rhombohedral In4GaN5 (R3m), neutral nitrogen monovacancy (site 1 of 5), 30-atom host supercell; HSE; calculated gap between filled and empty levels 0.000 eV
rhombohedral NiCuAl3 (R3m), neutral antisite copper on the nickel sublattice, 35-atom host supercell; N12; density of states within about 0.4 eV of the Fermi level 0.348 states/eV per atom
CaInAs (P4/nmm), (100) surface, 12.5 Å film; HSE (remark: doubtful); work function 3.86 eV
tetragonal CaRhNiSi2 (100) surface (I-4m2), 4.0 Å thick layer; r2SCAN+rVV10; density of states within about 0.2 eV of the Fermi level 0.519 states/eV per atom
rhombohedral AgCu3Al3 (R3m), tin replacing aluminum (next to 3 Ag and 9 Al), with 8.33% tin; GGA-PBEsol; density of states within about 0.4 eV of the Fermi level 0.307 states/eV per atom
orthorhombic TaW3S8 (Imm2), neutral tungsten monovacancy (site 2 of 2), 24-atom supercell, referenced to the pure elements; SevenNet-l3i5 (machine-learned potential) (remark: doubtful: it includes the strain energy of another functional's geometry); defect formation energy 4.40 eV
tetragonal KTaN2 (I-42d); sX-LDA; mean electron mass 0.51 electron masses
La6Sb2AsBr6 (P-31m); r2SCAN+D3(BJ); density 5.316 g/cm³; mean distance to the nearest neighbour 3.070 Å; lattice constant a 7.668 Å; lattice constant c 10.01 Å; mean distance from Sb to its 6 nearest neighbours 3.153 Å; mean distance from As to its 6 nearest neighbours 3.034 Å
triclinic TaMoCo5Pt (P1); PET-OMat-S (machine-learned potential); volume 12.5 Å³ per atom
Co2Pd2Ni3 (Imm2), (010) surface, 8.8 Å film; SOGGA; density of states within about 0.2 eV of the Fermi level 1.378 states/eV per atom; spin polarisation near the Fermi level -76.24 %; largest spin moment on one atom 2.004 μB
rhombohedral CdCN2 (R-3m), iridium replacing cadmium, 1/8 substitution; r2SCAN+rVV10 (remark: doubtful: the moment doesn't fit the electron count, so bands are partly filled on this k-mesh); net spin moment of the cell 0.556 μB; largest spin moment on one atom 0.210 μB
orthorhombic H4Hg2N2BrCl (Pmm2); SG4; mean electronic relative permittivity 3.978; long-wavelength refractive index (mean over directions) 1.994
monoclinic Sn5Ge4Si (C2), lead replacing tin (site 4 of 5), 1/15 substitution; BEEF-vdW; density of states within about 0.4 eV of the Fermi level 0.105 states/eV per atom
tetragonal MnPdNiGa (I-4m2); HISS; density of states within about 0.2 eV of the Fermi level 0.266 states/eV per atom; spin polarisation near the Fermi level -2.95 %; largest spin moment on one atom 4.279 μB
trigonal CsLaPbF6 (P3), neutral lanthanum interstitial, 27-atom supercell, referenced to the pure elements; r2SCAN+rVV10; defect formation energy -0.62 eV
monoclinic Ca2Ge3O8 (110) surface (C2/m), 5.1 Å thick layer; rigid-ion Morse (force field); surface energy 1.17 J/m²
monoclinic Cs3RbCd2Pb2 (Pm), thallium replacing lead (site 2 of 2), 1/8 substitution; HSE; lattice constant a 7.402 Å; lattice constant b 7.096 Å; lattice constant c 7.632 Å; mean distance from the doped site to its 2 nearest neighbours 2.906 Å; change in volume per atom 0.341 %
trigonal Pt2In3 (P-3m1), iron replacing indium (6-fold site), with 11.1% iron; r²SCAN; density of states within about 0.4 eV of the Fermi level 0.302 states/eV per atom; spin polarisation near the Fermi level -20.82 %; net spin moment of the cell 3.59 μB; largest spin moment on one atom 3.435 μB
hexagonal ZnTe (P6422), tin replacing tellurium, 1/12 substitution; DFT-LDA; net spin moment of the cell 0.006 μB; largest spin moment on one atom 0.001 μB
tetragonal Fe3Co2 (001) surface (I4/mmm), 21.1 Å thick layer; GGA-PBEsol; net moment 2.33 μB per atom
LiLa2O3H (Immm), (010) surface, 3.7 Å film; N12-SX (remark: doubtful: it includes the strain energy of another functional's geometry); surface energy 0.83 J/m²
monoclinic NbW3Mo6 (010) surface (P21/m), 8.9 Å thick layer; HSEsol; density of states within about 0.2 eV of the Fermi level 0.588 states/eV per atom
rhombohedral ZrNb3C3 (R3m), hafnium replacing zirconium, 1/4 substitution; HSE; density of states within about 0.4 eV of the Fermi level 0.451 states/eV per atom
MoVSe4 (Pmma); rVV10; volume 21.0 Å³ per atom